Simulation summary

the gas-phase ligand exchange WBr5 + AlI3 → WBr4I + AlBrI2 by collision-limit rate theory on ωB97M-V//ωB97X-D3(BJ) (remark: not checked against measurements; no saddle was found, and the real rate may be far lower; strong spin-orbit coupling is left out) -> upper bound on log10 k_HPL at 100 °C (k in cm³/molecule/s) -9.9, upper bound on log10 k_HPL at 200 °C (k in cm³/molecule/s) -9.8, upper bound on log10 k_HPL at 300 °C (k in cm³/molecule/s) -9.8, upper bound on log10 k_HPL at 400 °C (k in cm³/molecule/s) -9.8
ZrHF3 + AlH3 → ZrH2F2 + AlH2F (gas-phase ligand exchange) by collision-limit rate theory on CCSD(T)//ωB97X-D3(BJ) (remark: not checked against measurements; no saddle was found, and the real rate may be far lower; the pair may be trapped as a complex) -> upper bound on log10 k_HPL at 100 °C (k in cm³/molecule/s) -14.7, upper bound on log10 k_HPL at 200 °C (k in cm³/molecule/s) -13.4, upper bound on log10 k_HPL at 300 °C (k in cm³/molecule/s) -12.5, upper bound on log10 k_HPL at 400 °C (k in cm³/molecule/s) -11.9
abstraction reaction of Al(CH3CH(CH3)O)(CH3)2 with Br in the gas phase, yielding Al(CH3C(CH3)O)(CH3)2 and HBr by collision-limit rate theory on CCSD(T)//ωB97X-D3(BJ) (remark: this method's rates of abstraction were about tenfold off measurements; no saddle was found, and the real rate may be far lower; the pair may be trapped as a complex) -> upper bound on log10 k_HPL at 100 °C (k in cm³/molecule/s) -11.5, upper bound on log10 k_HPL at 200 °C (k in cm³/molecule/s) -10.7, upper bound on log10 k_HPL at 300 °C (k in cm³/molecule/s) -10.2, upper bound on log10 k_HPL at 400 °C (k in cm³/molecule/s) -9.8
the gas-phase ligand exchange CrO2Cl2 + AlI3 → CrO2ClI + AlClI2 by collision theory for hard spheres 5 Å across (remark: not checked against measurements; no saddle was found, and the real rate may be far lower; a second search found a slower path, over a saddle) -> upper bound on log10 k_HPL at 100 °C (k in cm³/molecule/s) -9.7, upper bound on log10 k_HPL at 200 °C (k in cm³/molecule/s) -9.6, upper bound on log10 k_HPL at 300 °C (k in cm³/molecule/s) -9.6, upper bound on log10 k_HPL at 400 °C (k in cm³/molecule/s) -9.6
gas-phase protolysis ScCp2Cl + CH3CH2OH → Sc(CH3CH2O)Cp2 + HCl by collision-limit rate theory on r2SCAN-D4//ωB97X-D3(BJ) (remark: the same calculation in ωB97M-V missed its lab check on rates; no saddle was found, and the real rate may be far lower) -> upper bound on log10 k_HPL at 100 °C (k in cm³/molecule/s) -17.8, upper bound on log10 k_HPL at 200 °C (k in cm³/molecule/s) -16.4, upper bound on log10 k_HPL at 300 °C (k in cm³/molecule/s) -15.5, upper bound on log10 k_HPL at 400 °C (k in cm³/molecule/s) -14.8
gas-phase ligand exchange CuCl + Si(CH3)3(N(CH3)2) → Cu(N(CH3)2) + SiCl(CH3)3 by collision-limit rate theory on PW6B95-D3(BJ)//ωB97X-D3(BJ) (remark: not checked against measurements; no saddle was found, and the real rate may be far lower; the pair may be trapped as a complex) -> upper bound on log10 k_HPL at 100 °C (k in cm³/molecule/s) -21.4, upper bound on log10 k_HPL at 200 °C (k in cm³/molecule/s) -18.7, upper bound on log10 k_HPL at 300 °C (k in cm³/molecule/s) -16.9, upper bound on log10 k_HPL at 400 °C (k in cm³/molecule/s) -15.6
gas-phase protolysis Cu(iPr-amd) + H2O2 → Cu(OOH) + HiPr-amd, HiPr-amd: N,N'-diisopropylacetamidine, iPr-amd: N,N'-diisopropylacetamidinate by collision-limit rate theory on PBE0-D3(BJ)//ωB97X-D3(BJ) (remark: the same calculation in ωB97M-V missed its lab check on rates; no saddle was found, and the real rate may be far lower; the pair may be trapped as a complex) -> upper bound on log10 k_HPL at 100 °C (k in cm³/molecule/s) -14.5, upper bound on log10 k_HPL at 200 °C (k in cm³/molecule/s) -13.1, upper bound on log10 k_HPL at 300 °C (k in cm³/molecule/s) -12.1, upper bound on log10 k_HPL at 400 °C (k in cm³/molecule/s) -11.4
gas-phase conversion of Nb(NH2)3F2 to Nb(NH2)4F via protonolysis by NH3 with release of HF by collision-limit rate theory on CCSD(T)//ωB97X-D3(BJ) (remark: the same calculation in ωB97M-V missed its lab check on rates; no saddle was found, and the real rate may be far lower) -> upper bound on log10 k_HPL at 100 °C (k in cm³/molecule/s) -22.2, upper bound on log10 k_HPL at 200 °C (k in cm³/molecule/s) -19.5, upper bound on log10 k_HPL at 300 °C (k in cm³/molecule/s) -17.7, upper bound on log10 k_HPL at 400 °C (k in cm³/molecule/s) -16.4
ZrH3Cl + BH3 → ZrH4 + BH2Cl (gas-phase ligand exchange) by collision-limit rate theory on PW6B95-D3(BJ)//ωB97X-D3(BJ) (remark: not checked against measurements; no saddle was found, and the real rate may be far lower; the pair may be trapped as a complex) -> upper bound on log10 k_HPL at 100 °C (k in cm³/molecule/s) -26.8, upper bound on log10 k_HPL at 200 °C (k in cm³/molecule/s) -23.1, upper bound on log10 k_HPL at 300 °C (k in cm³/molecule/s) -20.7, upper bound on log10 k_HPL at 400 °C (k in cm³/molecule/s) -19.0
InH2Cl + BH3 → InH3 + BH2Cl (gas-phase ligand exchange) by collision-limit rate theory on PW6B95-D3(BJ)//ωB97X-D3(BJ) (remark: not checked against measurements; no saddle was found, and the real rate may be far lower) -> upper bound on log10 k_HPL at 100 °C (k in cm³/molecule/s) -13.0, upper bound on log10 k_HPL at 200 °C (k in cm³/molecule/s) -12.2, upper bound on log10 k_HPL at 300 °C (k in cm³/molecule/s) -11.7, upper bound on log10 k_HPL at 400 °C (k in cm³/molecule/s) -11.3
the gas-phase protolysis Sc(CH3O)Cl2 + CH3OH → Sc(CH3O)2Cl + HCl by collision-limit rate theory on r2SCAN-D4//ωB97X-D3(BJ) (remark: the same calculation in ωB97M-V missed its lab check on rates; no saddle was found, and the real rate may be far lower; the pair may be trapped as a complex) -> upper bound on log10 k_HPL at 100 °C (k in cm³/molecule/s) -14.1, upper bound on log10 k_HPL at 200 °C (k in cm³/molecule/s) -13.2, upper bound on log10 k_HPL at 300 °C (k in cm³/molecule/s) -12.6, upper bound on log10 k_HPL at 400 °C (k in cm³/molecule/s) -12.2
CuI + TiCl4 → CuCl + TiCl3I (gas-phase ligand exchange) by collision-limit rate theory on PBE0-D3(BJ)//ωB97X-D3(BJ) (remark: not checked against measurements; no saddle was found, and the real rate may be far lower; one step's saddle wasn't found in DFT) -> upper bound on log10 k_HPL at 100 °C (k in cm³/molecule/s) -16.5, upper bound on log10 k_HPL at 200 °C (k in cm³/molecule/s) -15.0, upper bound on log10 k_HPL at 300 °C (k in cm³/molecule/s) -13.9, upper bound on log10 k_HPL at 400 °C (k in cm³/molecule/s) -13.2
the gas-phase protolysis In(CH3O)2F + CH3OH → In(CH3O)3 + HF by collision-limit rate theory on r2SCAN-D4//ωB97X-D3(BJ) (remark: the same calculation in ωB97M-V missed its lab check on rates; no saddle was found, and the real rate may be far lower) -> upper bound on log10 k_HPL at 100 °C (k in cm³/molecule/s) -16.0, upper bound on log10 k_HPL at 200 °C (k in cm³/molecule/s) -14.8, upper bound on log10 k_HPL at 300 °C (k in cm³/molecule/s) -14.0, upper bound on log10 k_HPL at 400 °C (k in cm³/molecule/s) -13.5
the gas-phase protolysis Mo(N(CH3)2)4 + HCOOH → Mo(N(CH3)2)3(HCOO) + HN(CH3)2 by collision theory for hard spheres 5 Å across (remark: not checked against measurements; no saddle was found, and the real rate may be far lower) -> upper bound on log10 k_HPL at 100 °C (k in cm³/molecule/s) -9.5, upper bound on log10 k_HPL at 200 °C (k in cm³/molecule/s) -9.4, upper bound on log10 k_HPL at 300 °C (k in cm³/molecule/s) -9.4, upper bound on log10 k_HPL at 400 °C (k in cm³/molecule/s) -9.3
gas-phase conversion of Hf(NH2)3I to Hf(NH2)4 via protonolysis by NH3 with release of HI by collision-limit rate theory on r2SCAN-D4//ωB97X-D3(BJ) (remark: the same calculation in ωB97M-V missed its lab check on rates; no saddle was found, and the real rate may be far lower) -> upper bound on log10 k_HPL at 100 °C (k in cm³/molecule/s) -23.4, upper bound on log10 k_HPL at 200 °C (k in cm³/molecule/s) -20.3, upper bound on log10 k_HPL at 300 °C (k in cm³/molecule/s) -18.3, upper bound on log10 k_HPL at 400 °C (k in cm³/molecule/s) -16.8
the gas-phase ligand exchange WH2(O)Cl2 + BH3 → WH3(O)Cl + BH2Cl by collision-limit rate theory on CCSD(T)//ωB97X-D3(BJ) (remark: not checked against measurements; no saddle was found, and the real rate may be far lower) -> upper bound on log10 k_HPL at 100 °C (k in cm³/molecule/s) -9.4, upper bound on log10 k_HPL at 200 °C (k in cm³/molecule/s) -9.3, upper bound on log10 k_HPL at 300 °C (k in cm³/molecule/s) -9.3, upper bound on log10 k_HPL at 400 °C (k in cm³/molecule/s) -9.2
gas-phase ligand exchange ScCp2Cl + AlCl3 → ScCpCl2 + AlCpCl2 by collision-limit rate theory on PBE0-D3(BJ)//ωB97X-D3(BJ) (remark: not checked against measurements; no saddle was found, and the real rate may be far lower; the pair may be trapped as a complex) -> upper bound on log10 k_HPL at 100 °C (k in cm³/molecule/s) -14.1, upper bound on log10 k_HPL at 200 °C (k in cm³/molecule/s) -12.8, upper bound on log10 k_HPL at 300 °C (k in cm³/molecule/s) -11.9, upper bound on log10 k_HPL at 400 °C (k in cm³/molecule/s) -11.3
the gas-phase ligand exchange CoCl2 + AlH(CH3)2 → CoHCl + Al(CH3)2Cl by collision-limit rate theory on PBE0-D3(BJ)//ωB97X-D3(BJ) (remark: not checked against measurements; no saddle was found, and the real rate may be far lower; one step's saddle wasn't found in DFT; the pair may be trapped as a complex) -> upper bound on log10 k_HPL at 100 °C (k in cm³/molecule/s) -9.5, upper bound on log10 k_HPL at 200 °C (k in cm³/molecule/s) -9.4, upper bound on log10 k_HPL at 300 °C (k in cm³/molecule/s) -9.4, upper bound on log10 k_HPL at 400 °C (k in cm³/molecule/s) -9.3
the gas-phase abstraction Si(CH3)4 + Br → Si(CH2)(CH3)3 + HBr by collision-limit rate theory on r2SCAN-D4//ωB97X-D3(BJ) (remark: no saddle was found, and the real rate may be far lower) -> upper bound on log10 k_HPL at 100 °C (k in cm³/molecule/s) -12.3, upper bound on log10 k_HPL at 200 °C (k in cm³/molecule/s) -11.0, upper bound on log10 k_HPL at 300 °C (k in cm³/molecule/s) -10.3, upper bound on log10 k_HPL at 400 °C (k in cm³/molecule/s) -9.8
gas-phase ligand exchange Ni(tmeda)Cl2 + SiH3N(CH3)2 → Ni(N(CH3)2)(tmeda)Cl + SiH3Cl, tmeda: tetramethylethylenediamine by collision-limit rate theory on PBE0-D3(BJ)//ωB97X-D3(BJ) (remark: not checked against measurements; no saddle was found, and the real rate may be far lower) -> upper bound on log10 k_HPL at 100 °C (k in cm³/molecule/s) -25.2, upper bound on log10 k_HPL at 200 °C (k in cm³/molecule/s) -22.0, upper bound on log10 k_HPL at 300 °C (k in cm³/molecule/s) -19.9, upper bound on log10 k_HPL at 400 °C (k in cm³/molecule/s) -18.5
gas-phase reaction Hf(N(CH3)2)4 + C6H5OH → Hf(OC6H5)(N(CH3)2)3 + HN(CH3)2, second reactant: a molecular model of a phenolic hydroxyl; surface modeled: an oxidised carbon mask, or a resist by collision theory for hard spheres 5 Å across (remark: not checked against measurements; no saddle was found, and the real rate may be far lower) -> upper bound on log10 k_HPL at 100 °C (k in cm³/molecule/s) -9.6, upper bound on log10 k_HPL at 200 °C (k in cm³/molecule/s) -9.5, upper bound on log10 k_HPL at 300 °C (k in cm³/molecule/s) -9.5, upper bound on log10 k_HPL at 400 °C (k in cm³/molecule/s) -9.5
SnCl2 + Ga(CH3)3 → Sn(CH3)Cl + Ga(CH3)2Cl (gas-phase ligand exchange) by collision-limit rate theory on r2SCAN-D4//ωB97X-D3(BJ) (remark: not checked against measurements; no saddle was found, and the real rate may be far lower) -> upper bound on log10 k_HPL at 100 °C (k in cm³/molecule/s) -10.4, upper bound on log10 k_HPL at 200 °C (k in cm³/molecule/s) -10.1, upper bound on log10 k_HPL at 300 °C (k in cm³/molecule/s) -10.0, upper bound on log10 k_HPL at 400 °C (k in cm³/molecule/s) -9.8
gas-phase reaction between SiH(CH3)3 and atomic Br yielding Si(CH3)3 and HBr by abstraction by collision-limit rate theory on CCSD(T)//ωB97X-D3(BJ) (remark: this method's rates of abstraction were about tenfold off measurements; no saddle was found, and the real rate may be far lower) -> upper bound on log10 k_HPL at 100 °C (k in cm³/molecule/s) -12.1, upper bound on log10 k_HPL at 200 °C (k in cm³/molecule/s) -11.2, upper bound on log10 k_HPL at 300 °C (k in cm³/molecule/s) -10.6, upper bound on log10 k_HPL at 400 °C (k in cm³/molecule/s) -10.2
gas-phase conversion of YCl3 to Y(NH2NH)Cl2 via protonolysis by N2H4 with release of HCl by collision-limit rate theory on PW6B95-D3(BJ)//ωB97X-D3(BJ) (remark: the same calculation in ωB97M-V missed its lab check on rates; no saddle was found, and the real rate may be far lower; the pair may be trapped as a complex) -> upper bound on log10 k_HPL at 100 °C (k in cm³/molecule/s) -16.6, upper bound on log10 k_HPL at 200 °C (k in cm³/molecule/s) -15.1, upper bound on log10 k_HPL at 300 °C (k in cm³/molecule/s) -14.1, upper bound on log10 k_HPL at 400 °C (k in cm³/molecule/s) -13.4